First-principles data

Formula & Symmetry & Case & Method & Result \\
\hline
InSeS & #12 & - & AFQMC & cohesive energy 3.333 eV/atom \\
Y3GaSe4S2 & #1 & under biaxial strain of +3.6% in the (001) plane & DFT (PBEsol) & energy relative to the unstrained cell 18.04 meV/atom; mean in-plane stress, positive in tension 3.274 GPa \\